HSE06-D3(BJ)//r2SCAN+rVV10 run on bare anatase TiO2(101), reaction HfCl4 → HfCl3* + Cl* (dissociative adsorption), 1.16 nm² cell (remark: not checked against measurements) finished: adsorption energy before reaction (negative if bound) = -2.90 eV, reaction energy (from the separated reactants to the product) = -2.13 eV, reaction energy (from the separated reactants to the product, at the best site found) = -2.39 eV
HSE06-D3(BJ)//r2SCAN+rVV10 run on hydroxylated MgO(111) whose bridging OH density is 13.1 nm⁻², reaction O-H* + SiMe3(NMe2) → O-SiMe3* + HNMe2 (first ligand exchange), 0.91 nm² simulation cell (remark: not checked against measurements) finished: adsorption energy before reaction (negative if bound) = -0.76 eV
r2SCAN+rVV10 run on H-covered 4H-SiC(0001) with bilayer steps, reaction Cl(g) + H* → HCl(g) (abstraction by a radical) at a surface C atom at a step's edge, 2.62 nm² cell (remark: not checked against measurements; other bonds change too) finished: adsorption energy before reaction (negative if bound) = -0.50 eV, reaction energy (from the separated reactants to the separated products) = -0.19 eV, reaction energy (from the separated reactants to the adsorbed products, before desorption) = -0.44 eV, desorption energy of the gaseous product = 0.25 eV
ωB97M-V//r2SCAN+rVV10 run on α-AlF₃(01-12) plus one AlF₃ unit, ligand transfer F* + AlCl(CH3)2 → CH3* + AlFCl(CH3), which hands CH3 to the added Al atom (originally bonded to 5 F), in-plane supercell area: 1.92 nm2 (remark: not checked against measurements) finished: adsorption energy before reaction (negative if bound) = -2.21 eV, reaction energy (from the separated reactants to the separated products) = -0.18 eV, reaction energy (from the separated reactants to the adsorbed products, before desorption) = -0.48 eV, desorption energy of the gaseous product = 0.29 eV
HSE06-D3(BJ)//r2SCAN+rVV10 with a ωB97M-V cluster correction run on α-cristobalite SiO₂(101) at a single-silanol coverage of 4.9 groups/nm², etch step (*O)3Si(SH) + H2O(g) → (*O)2Si(OH)(SH) + *OH (H2O breaking the Si-O back bond), lateral cell size: 1.63 nm² (remark: not checked against measurements) finished: adsorption energy before reaction (negative if bound) = -0.55 eV, reaction energy (from the separated reactants to the product) = 0.98 eV
rev-vdW-DF2//r2SCAN+rVV10 run on β-Si₃N₄(0001) with a mixed termination of 6.0 NH₂ nm⁻² and 6.0 NH nm⁻², etch step (*N)2(*NH)SiF + PF5(g) → (*N)2SiF2···*NH(PF4) (PF5 adding across the Si-N back bond (to *NH)), lateral cell size: 1.50 nm² (remark: not checked against measurements) finished: adsorption energy before reaction (negative if bound) = -0.40 eV
rev-vdW-DF2//r2SCAN+rVV10 run on HfO₂(-111) (monoclinic, fluorinated surface, 18.3 F/nm²), ligand transfer F* + Si(CH3)4 → CH3* + SiF(CH3)3, which hands CH3 to a top Hf atom (originally bonded to 5 F and 3 O), in-plane supercell area: 1.31 nm2 (remark: not checked against measurements; the starting site has a lower form; the surface is metastable, as it has a lower form) finished: adsorption energy before reaction (negative if bound) = -0.30 eV, reaction energy (from the separated reactants to the separated products, in the surface's lowest form found) = 0.74 eV
HSE06-D3(BJ)//r2SCAN+rVV10 with a ωB97M-V cluster correction run on H/Si(110) surface, H-covered everywhere but the reaction site, reaction Si2H6(g) → Si2H5* + H* (dissociative adsorption; Si2H5 goes to the Ge atom and H to the Si atom) at two bonded surface atoms (bare Si and bare Ge), 1.25 nm² simulation cell (remark: not checked against measurements) finished: adsorption energy before reaction (negative if bound) = -0.54 eV, reaction energy (from the separated reactants to the product) = -2.23 eV
r2SCAN+rVV10 run on bare Si(100), with buckled dimers (p(2×2)), etch step PF3(g) → F (on 1 Si) + PF2 (on 1 Si) (PF3 breaking its P-F bond), 1.18 nm² cell (remark: not checked against measurements) finished: adsorption energy before reaction (negative if bound) = -0.98 eV, reaction energy (from the separated reactants to the product) = -1.79 eV, reaction energy (from the separated reactants to the product, at the best site found) = -1.99 eV
HSE06-D3(BJ)//r2SCAN+rVV10 run on hydroxylated monoclinic ZrO₂(-111) with 4.5 bridging OH/nm², reaction O-Zr(NMe2)3* + H2O → O-Zr(NMe2)2(OH)* + HNMe2 (co-reactant's ligand exchange; following O-H* + Zr(NMe2)4 → O-Zr(NMe2)3* + HNMe2; the grafted Zr is bonded to two O of the surface), 1.33 nm² simulation cell (remark: not checked against measurements) finished: adsorption energy before reaction (negative if bound) = -1.18 eV, reaction energy (from the separated reactants to the separated products) = -0.65 eV, reaction energy (from the separated reactants to the separated products, at the best site found) = -0.75 eV, reaction energy (from the separated reactants to the adsorbed products, before desorption) = -0.81 eV, desorption energy of the gaseous product = 0.16 eV
rev-vdW-DF2//r2SCAN+rVV10 run on clean Si₀.₂₅Ge₀.₇₅(001)-(2×1), reaction SiH4(g) → SiH3* + H* (dissociative adsorption) at the two atoms of one dimer (bare Si and bare Si), 2.51 nm² simulation cell (remark: not checked against measurements; one random arrangement of the alloy) finished: adsorption energy before reaction (negative if bound) = -0.27 eV, reaction energy (from the separated reactants to the product) = -1.91 eV
r2SCAN+rVV10 run on H-covered GaP(001)-2×2, reaction Mg(C5H5)2(g) + H* → MgC5H5* + C5H6(g) (exchange with a surface group; the molecule's C atom bonds to the surface group's H atom, and the rest of the molecule stays on the surface) at a surface P atom, one H on each dimer, 1.18 nm² cell (remark: not checked against measurements) finished: adsorption energy before reaction (negative if bound) = -0.73 eV, reaction energy (from the separated reactants to the separated products) = 0.17 eV, reaction energy (from the separated reactants to the adsorbed products, before desorption) = -0.26 eV, desorption energy of the gaseous product = 0.43 eV